Calculated properties

With DFT (PBEsol), we obtain for L11 CoPt a DOS within ~0.2 eV of EF of 1.035 states/eV per atom, an average band velocity magnitude at EF of 4.009 10⁵ m/s, an electron spin polarization in an energy window around EF of -64.12 %, a largest on-site spin moment of 1.848 μB and an energy relative to the CsCl-type phase of -133.5 meV/atom. When CoPt (CuAuI type, P4/mmm) is measured, the ordered moment is 1.6 μB (for Co, ordered). Calculations on a nanosheet of Bi2Sb4Se6Te3 (ε_biax = +2.4% in plane) with DFT (PBEsol) yield a harmonic average of the effective mass of holes over crystal directions of 0.972 m_0. Calculations on In3GaO6 (R3) (-1.5% biaxial strain in the (0001) plane) with RPBE yield a conduction-band effective mass of 0.18 m_0. With MACE-MPA-0 (machine-learned potential), we obtain for CdSiCO (P3m1, no. 156) a V/N of 14 Å³ per atom. With GFN1-xTB (tight binding), we obtain for ordered Sn0.5Si2.5N4 (Pm, no. 6) a harmonic average of the effective mass of holes over crystal directions of 2.170 m_0, a GH of 73.44 GPa, a Hill-averaged Young's modulus of 188.9 GPa, a Poisson's ratio (Voigt–Reuss–Hill average) of 0.286 and an estimated Vickers hardness (empirical correlation) of 11.09 GPa. Calculations on ScP2S4I (P4/mmm) with DFT-LDA yield a DOS within ~0.2 eV of EF of 0.293 states/eV per atom. With DFT (PBE), we obtain for Ca3Ru2O7 (bilayer calcium ruthenate) (I4/mmm, no. 139) a V/N of 13 Å³ per atom. With r2SCAN meta-GGA, we obtain for MnFePtPd intermetallic (P4mm, no. 99) (remark: not the ground state) a magnetic moment per atom of 2.0 μ_B/atom. Calculations on ordered Ga0.25Al0.75N (Cm, no. 8) (-2.25% equibiaxial strain in (001)) with DFT (PBEsol) yield a lattice constant a of 11.19 Å, a lattice parameter b of 3.060 Å, a lattice parameter c of 5.453 Å, a crystal density of 4.135 g cm⁻³, an average nearest-neighbour interatomic distance of 1.878 Å and a minimum first-shell distance around N of 1.866 Å. With DFT (PBE), we obtain for NbWMo2 (P2/m) (+2% biaxial strain in the (001) plane) a DOS within ~0.2 eV of EF of 0.480 states/eV per atom, an average band velocity magnitude at EF of 6.949 10⁵ m/s, a ΔE vs. the undeformed cell of 15.06 meV/atom and a mean in-plane normal stress in the tension-positive convention of 7.206 GPa. With r2SCAN meta-GGA, we obtain for VSn2S3Se3 (P3m1, no. 156) a magnetic moment per atom of 0.1 μ_B/atom. With GW (G0W0@LDA), we obtain for tetragonal PbTiO3 (P4mm) (+1.2% biaxial strain in the (100) plane) a calculated band-gap energy of 3.6 eV. With DFT (PBEsol), we obtain for Nb2Ge (P-3m1) a crystal density of 8.045 g cm⁻³, an average nearest-neighbour interatomic distance of 2.613 Å, a lattice constant a of 3.327 Å, a lattice parameter c of 5.566 Å and an avg. NN distance at the Ge site (6 neighbors) of 2.613 Å. Calculations on calcium bismuth selenide (Ca2Bi2Se5) (P-3m1, no. 164) with LDA (VWN) yield a harmonic average of the effective mass of holes over crystal directions of 0.347 m_0. With HSE06 hybrid DFT, we obtain for ordered MoS0.5Se1.5 (P3m1, no. 156) a calculated band-gap energy of 1.2 eV. Calculations on NbAs2O6 (Pbca, no. 61) with SevenNet-l3i5 (machine-learned potential) yield a V/N of 14 Å³ per atom. With DFT (PBE), we obtain for rock-salt tantalum(IV) carbide (Fm-3m, no. 225) (uniaxial [111] strain of -3%, laterally clamped) a calculated band-gap energy of 0.0 eV. Calculations on strontium iron oxide (Sr4Fe9O17) (C2, no. 5) with PBE+U yield a V/N of 13 Å³ per atom. With PET-OMat-S (machine-learned potential), we obtain for ZrNb3 intermetallic (Cmmm, no. 65) (-1.2% equibiaxial strain in (001)) a V/N of 19 Å³ per atom. Calculations on HfZrVRe3 intermetallic (P6_3mc, no. 186) with DFT (PBE) yield a lattice constant a of 5.297 Å, a lattice parameter c of 8.470 Å, a crystal density of 14.19 g cm⁻³, an average nearest-neighbour interatomic distance of 2.755 Å, a minimum first-shell distance around Zr of 3.046 Å and a maximum first-shell Zr–neighbour separation r_max of 3.235 Å. Calculations on ordered PtGe0.25Si0.75 (Pm, no. 6) (-0.5% equibiaxial strain in (001)) with PET-OMAD-S (machine-learned potential) yield a V/N of 15 Å³ per atom. Calculations on TaW2Mo3 intermetallic (Pm, no. 6) with PET-MAD-S 1.6 (machine-learned potential) yield a GH of 100.3 GPa and a Hill-averaged Young's modulus of 256.9 GPa. Calculations on Na2CaOF2 (P4/mmm, no. 123) (-1% equibiaxial strain in (001)) with DFT (PBEsol) yield a V/N of 16 Å³ per atom. With SCAN, we obtain for calcium titanium vanadium oxide (Ca2TiVO6) (P4/mmm, no. 123) a magnetic moment per atom of 0.1 μ_B/atom.